DFT results

| compound | space group | case | theory | remark | result |
|---|---|---|---|---|---|
| gaseous AlMe2(NMe3) | - | name: dimethyl(trimethylamine)aluminium | ωB97M-V//ωB97X-D3(BJ) | - | Al-centred 3p character of the orbital holding the additional electron in the structurally relaxed anion 42 %; Al-centred 3s character of the orbital holding the additional electron in the structurally relaxed anion 30 %; C-centred 2p character of the orbital holding the additional electron in the structurally relaxed anion 8 %; H-centred 1s character of the orbital holding the additional electron in the structurally relaxed anion 6 %; weight of the relaxed anion's excess-electron orbital outside the span of the occupied free-atom shells 9 %; excess-electron orbital RMS radius (optimised anion) 2.3 Å |
| methylated amorphous SiO2 with 2.8 × 10¹⁴ Si-CH3/cm² and 1.4 × 10¹⁴ OH/cm² (SiOCH model) | - | (1-ethyl-1,4-cyclohexadiene)(ethylbenzene)ruthenium adsorbed on a full inhibitor layer of acetic acid (bound by AcOH + OH* → C2H3O2* + H2O; 0.7 per nm²), lateral cell area: 1.45 nm² | transition-state theory on rev-vdW-DF2//r²SCAN+rVV10 | not checked against measurements; crowded by its periodic images; one patch of a glass that a learned potential made; the slab may have a lower form; with estimated vibrations | log10 of the molecular desorption rate constant in s⁻¹ at 150 °C 11.7 |
| two H trapped at one O vacancy in amorphous In–Ga–Zn–O with an In:Ga:Zn cation ratio of 5:1:6 | - | EF = EC, with ½O2 and ½H2 as reference states | HSE06 (relaxed in HSE06) | a learned potential made the glass; not checked against measurements | site-to-site variation (standard deviation) of ΔHf for the defect with charge +2 0.52 eV |
| amorphous InGaZnO4 with a low mass density of 4.75 g cm⁻³ | - | In atom (bonded to 6 O; 3.47 Å from the defect) at interstitial H (charge -1; as H on metal; nearest metals Ga at 1.7 Å, Zn at 1.8 Å, Ga at 3.1 Å, In at 3.4 Å and In at 3.5 Å) | DFT-r2SCAN | such values missed their lab check, which had only other elements; a learned potential made the glass; usually not the lowest form at this charge | C_Q(¹¹⁵In) -215 MHz; electric field gradient asymmetry parameter 0.45 |
| bare TiN(100) | - | reaction WCl5 → WCl4* + Cl* at a full inhibitor layer of acetylacetone (enol) (bound by Hacac → C5H7O2* + ½ H2; 3.4 per nm²), less one molecule per cell,, 1.78 nm² cell | rev-vdW-DF2//r²SCAN+rVV10 | not checked against measurements; its electronic state is in doubt | reaction energy from the separated reactants to the adsorbed products -3.57 eV |
| fragmentation of gaseous WCl5(NCO) into WCl5 and NCO⁻ upon electron capture | - | - | B2GP-PLYP-D3(BJ)//ωB97X-D3(BJ) | not checked against measurements | thermodynamic threshold energy at 0 K -0.62 eV |
| diamond cubic Si | Fd-3m | Os_i, charge 0, spin 1, about Td symmetry, nucleus: Os with 10 Si at 2.45 to 2.72 Å, part of the defect and with the most spin | PBEsol on HSE06 geometries | transition-metal guests' couplings missed their lab check; the orbital term is left out, and may be large; the isotropic part lacks core polarization | axial part b of the ¹⁸⁹Os hyperfine interaction (A∥ = a_iso + 2b) 0.00 MHz |
| wurtzite AlN | P6_3mc | Ni_Al, neutral charge state, spin moment 3 μB, orientationally averaged | PBEsol (partly with r²SCAN force constants) + T-matrix and Boltzmann transport | the same calculation in r2SCAN missed its lab check; leaves out scattering by the defect's spin or reorientation | lattice contribution to the thermal conductivity at 300 K with 1 × 10¹⁷ defects per cm³ 312 W/(m K); lattice thermal conductivity (LTC) with 1 × 10^18 defects/cm^3 at T = 300 K 307 W/(m K); phononic thermal conductivity at 300 K with 1 × 10¹⁹ defects per cubic centimetre 271 W/(m K); κL at 300 K with 1 × 10²⁰ defects/cm³ 163 W/(m K); lattice thermal conductivity κL (300 K, 1e21 defects/cm³) 64.2 W/(m K) |
| amorphous Si3N4, surface groups: 4.3 NH2/nm² + 4.3 NH/nm² | - | (ethylcyclopentadienyl)(pyrrolyl)ruthenium adsorbed on a full inhibitor layer of acetic acid (bound by AcOH + NH2* → C2H3O2* + NH3; 4.3 per nm²), less one molecule per cell,, lateral cell area: 1.16 nm² | ωB97M-V//r²SCAN+rVV10 | not checked against measurements; one patch of a glass that a learned potential made; the slab has a lower form | energy of molecular adsorption, with negative values meaning bound -1.20 eV |
| gaseous BMe2(OiPr) | - | name: isopropoxydimethylborane | ωB97X-D3(BJ) | - | net atomic charge of boron in the Hirshfeld scheme 0.22 e; Hirshfeld partial charge on each Me ligand -0.08 e; net Hirshfeld charge on the OiPr ligand -0.06 e |
| MeNH2 adsorbed on hydroxylated monoclinic ZrO2(-111), with 4.5 bridging OH per nm² | - | coverage 0.75 per nm², intact | rev-vdW-DF2//r²SCAN+rVV10 | not checked against measurements; a bond of the surface opens | energy of adsorption, negative when adsorption is favorable -1.26 eV |
| wurtzite GaN with Mg on 8.33% of the cation sites and Nb on 4.17% of the cation sites | - | stress-free, one quasi-random Ga42Mg4Nb2N48 cell, single domain | r²SCAN+rVV10 | not checked against measurements | piezoelectric stress coefficient e33 0.94 C m⁻²; piezoelectric stress coefficient e31 -0.43 C m⁻²; piezoelectric stress coefficient e15 -0.29 C m⁻²; e31,eff of a substrate-clamped thin film -0.70 C m⁻² |
| gas-phase reaction GaCl3(AsH3) → GaCl3 + AsH3 | - | - | a collision-limit estimate on PBE0-D3(BJ) | not checked against measurements | upper bound on log10(k∞/s⁻¹) at 200 °C 10.8; upper bound on log10(k∞/s⁻¹) at 300 °C 11.9; upper bound on log10(k∞/s⁻¹) at 400 °C 12.6 |
| Al–Br bond cleavage in Al(N(CH3)2)Br* to give Al(N(CH3)2)* and Br* on Al-terminated Al3Ta(110) | - | - | optB88-vdW//rev-vdW-DF2 | this method puts whole depositions too far uphill | surface reaction energy ΔE, each adsorbate in its own cell 0.71 eV |
| rutile GeO2 | P42/mnm | As on Ge's site next to a vacancy of O, charge +1, atom: As with 5 O at 1.90 to 2.03 Å, part of the defect | PBEsol ΔSCF on r²SCAN geometries | such values missed their lab check | As 3d core-level binding energy shift relative to substitutional As on the Ge site in charge state +1 -1.30 eV |
| an O vacancy with added 2 F near the interface of amorphous HfO2 on amorphous InGa3Zn2O8 | - | 6.3 Å into the amorphous InGa3Zn2O8 from interface 1 | DFT-r2SCAN | one site in one model; shallow levels aren't counted | thermodynamically stable charge state for all Fermi levels in the gap of amorphous InGa3Zn2O8 0.00 e |
| isolated neutral Pd–W atom pair | - | lowest-energy state found, with respect to the isolated atoms | scalar-relativistic ωB97M-V | not checked against measurements | interaction energy at a separation of 0.4 Å 7666.2 eV; interaction energy at a separation of 0.45 Å 5303.5 eV; interaction energy at a separation of 0.5 Å 3741.4 eV; interaction energy at a separation of 0.6 Å 2010.3 eV; interaction energy at a separation of 0.7 Å 1147.8 eV; interaction energy at a separation of 0.8 Å 667.5 eV |
| amorphous HfO2 film surface with an areal OH density of 6.7/nm² | - | reaction O-H* + Hf(NMe2)4 → O-Hf(NMe2)3* + HNMe2 (Hf(NMe2)4 = tetrakis(dimethylamido)hafnium) at a full inhibitor layer of 2,2,6,6-tetramethyl-3,5-heptanedione (enol) (bound by Hthd + OH* → C11H19O2* + H2O; 1.7 per nm²), 1.19 nm² supercell, gas pressure 10 Pa | transition-state theory on rev-vdW-DF2//r²SCAN+rVV10 | not checked against measurements; a surface atom is drawn up, over an unknown barrier; an unconfirmed saddle; one patch of a glass that a learned potential made; with estimated vibrations | Arrhenius activation energy of the reaction from the adsorbed state at 250 °C 1.98 eV; log k (base 10, k in s⁻¹) for the surface reaction from the adsorbed state at 250 °C -9.2; log10 of the back-reaction rate constant in s⁻¹ at 250 °C 9.4; log10 of the probability of reaction per gas-surface collision at 250 °C -23.9 |
| second transition state in the aqueous cleavage of the Si-Si bond of SiF-Si across the dimer of a nine-atom cage cut from Si(100) and capped with H (a cluster model of silicon) by HF2⁻ | - | 3 further explicit waters, etchant at 1 mol/L, associative path; at this point: Si-Si breaks | B3LYP-D4/C-PCM | - | length of the Si–Si bond to the leaving group 3.309 Å; imaginary frequency (absolute value) 33 cm-1 |
| Hf on W's site beside a vacancy of S in free-standing monolayer 2H-WS2 | - | - | r²SCAN+rVV10 | - | stable defect charge q (EF = midgap) -1 e |
| gaseous Pd(O2CH)2⁺ | - | doublet, cation of: bis(formato)palladium | ωB97X-D3(BJ) | - | zero-point vibrational energy (ZPVE) 1.338 eV |
| organosilicate glass (SiCOH) with CH3/Si = 1 (Si22C22O33H66 model) | - | reaction Si-CH3 + H2 → Si-H + CH4 of one molecule with one Si-CH3 bond, attack on Si bonded to 3 O and 1 C, cleaving one typical 1.84 Å bond to C that carries 3 H and 1 Si, at 111°, 111° and 111° to that bond | r²SCAN+rVV10 | barely checked against measurements; the glass is a bond-switching model; other bonds change too; probably about 0.2 eV too low, to judge by coupled cluster on molecules | E(TS) − E(free molecule) − E(empty glass) 2.96 eV; reaction barrier measured from the molecule's most stable state beside the bond 3.06 eV |
| thermal ALD of NiSi on Ni/Si-terminated NiSi(111) from NiCp2, then SiH2Cl2 | - | doses: 10 Pa for 2 s then 100 Pa for 10 s, with 5 s purges | a mean-field microkinetic model on RPBE//rev-vdW-DF2 (worse than guessing on published processes) | this model missed its lab check; the model has no sink for the precursor's carbon, so any that stays limits growth; some by-products' volatility is assumed; no growth of NiSi; that may be false, as this functional puts deposition too far uphill | net Ni growth per cycle at 400 °C 0.00 atoms/nm²; net Si growth per cycle at 400 °C 0.00 atoms/nm² |
| a-Ru20Al80 | - | melt-quenched, frozen ions | LDA + Kubo-Greenwood on PBEsol geometries | the same calculation in r2SCAN missed its lab check on glasses; a learned potential made the glass | ρ(T → 0) 211 micro-ohm cm |
| strontium-doped HfO2 in the polar Pca2_1 phase, Sr on 6.25% of cation sites with compensating V_O on 3.12% of O sites | - | (111) film, +2% biaxial strain, one Hf30Sr2O62 SQS | r²SCAN+rVV10 | the polar phase is strongly distorted | average Born effective charge of Sr 2.61 e; average Born effective charge of Hf 5.15 e; average Born effective charge of O -2.58 e |
| near-interface V_N, Si3N4 on the polar faces of GaN | - | 1.2 Å from the Ga-face GaN (0001) interface (interface 1) into the amorphous Si3N4, bonded to 1 Ga + 2 Si | DFT-HSE06 | one site in one model; this method missed its lab check | isotropic 29Si hyperfine splitting constant of the atom bearing the most spin density, in the +2 charge state -246.4 MHz |
| added nitrogen atom in amorphous Ti42Si8N50 | - | in one cell, at the most stable site, with nearby atoms Si 1.72, Ti 2.09, Ti 2.12, Ti 2.27, Ti 2.60 Å away, without zero-point energy | RPBE on rescaled r²SCAN geometries | not checked against measurements; the glass itself settled at a site, which makes this unsure; a learned potential made the glass | E_sol (most stable site, per atom, vs. N2 gas) -1.63 eV |
| [Fe(C7H3NO4)(H2O)3]⁺ in aqueous solution | - | octahedral, sextet, ligand bound by 2 carboxyl O and 1 ring N; ligand, in any protonation state: dipicolinate | B3LYP-D4/C-PCM with 12 explicit outer waters | a structure keeps a stray imaginary mode | mean coordination bond length ⟨Fe–O(carboxyl)⟩ 2.046 Å; avg. d(Fe–N_ring) 2.093 Å; average Fe–OH₂ bond length 2.036 Å; number of hydrogen bonds donated to outer-sphere water molecules 6; number of hydrogen bonds donated to the solute by outer-shell water molecules 4 |
| the gas-phase dissociative ionization e⁻ + SnF4(OH2) → SnF3(OH2)⁺ + F + 2 e⁻ | - | - | ωB97M-V//ωB97X-D3(BJ) | not checked against measurements | thermodynamic threshold energy at 0 K 12.97 eV |
| wurtzite GaN | P6_3mc | vacancy on the N sublattice, q = +3, n_def = 1 × 10²⁰ cm⁻³, no scattering by free carriers | PBEsol (partly with r²SCAN force constants) + T-matrix and Boltzmann transport | the same calculation in r2SCAN missed its lab check on dopants that give free carriers; the defect's scattering is probably a little low; a lower structure may have been missed; this charge state may not be the stable one | κ_lat perpendicular to c at 300 K 91.5 W/(m K); κL ∥ c at 300 K 87.7 W/(m K) |
| atomic hydrogen adsorbed on the Rh(111) surface with 2.5 preadsorbed acetylacetonate ligands per nm² | - | 1.57 nm² cell, acac: acetylacetonate | rev-vdW-DF2 | - | d(H_ads–Rh_surf), shortest 1.82 Å |
| Rh adatom on the Rh/Si-terminated (101) surface of MnP-type RhSi | - | top atoms rearranged into the most stable geometry found in the bulk-terminated surface cell | r²SCAN + transition-state theory with r²SCAN vibrations | this method missed its lab check on pure metals' adatoms; uses lower magnetic states in which it wasn't relaxed | log10 of the defect diffusivity perpendicular to [010] in cm²/s at 300 °C -14.1; log10 of the surface mass-transport diffusivity δD (cm³/s) at 100 °C across [010], stoichiometric crystal -44.5; log10 of the surface mass-transport diffusivity δD (cm³/s) at 300 °C across [010], stoichiometric crystal -32.1; log10 of the surface mass-transport diffusivity δD (cm³/s) at 400 °C across [010], stoichiometric crystal -28.7 |